First-principles data

Crystal	Space group	Functional	Result
CaCo₂Ga₃	Cmcm	DFT-r2SCAN	calculated electronic band gap 0.00 eV
MgNiSi₃	Cmmm	DFT-r2SCAN	real part of the relative permittivity at 633 nm 7.3; imaginary part of the relative permittivity at 633 nm 15
Nb₃Ni₃Rh₂	Pmmm	DFT-r2SCAN	unscreened Drude plasma energy 4.26 eV; smallest principal value of unscreened ħω_p 3.79 eV; lowest bulk plasmon energy 9.53 eV; −ε′/ε″ (633 nm) 0.04; solar absorptance of an opaque sample 34 %; T_vis of a 10 nm film 11 %
MgI₂·2H₂O	C2/m	r²SCAN+rVV10	conduction-band effective mass 0.31 mₑ
Sr(BH₄)₂	Pbcn	DFT-r2SCAN	B0 24 GPa
CaZrB₄	P6/mmm	DFT-r2SCAN	Zr quadrupolar coupling magnitude 20.9 MHz; frequency of the uppermost Zr NQR line 6.27 MHz; Vzz(B) 0.55 ×10²¹ V/m²; quadrupole asymmetry parameter for boron 0.00; B quadrupolar coupling magnitude 0.544 MHz; frequency of the uppermost B NQR line 0.272 MHz
La₆N₃S₄Br	Pnma	DFT-r2SCAN	shortest La–N distance 2.20 angstrom; shortest La–S distance 2.84 angstrom; shortest La–Br distance 3.18 angstrom
Ba₂InSbO	P2₁/m	r²SCAN+rVV10	occupation n_5p per Ba atom 5.9; VBM-referenced center of mass of the occupied Ba 5p partial DOS -13.68 eV; occupation n_5s per In atom 1.4; VBM-referenced center of mass of the occupied In 5s partial DOS -4.79 eV; occupation n_5p per In atom 1.8; VBM-referenced center of mass of the occupied In 5p partial DOS -2.46 eV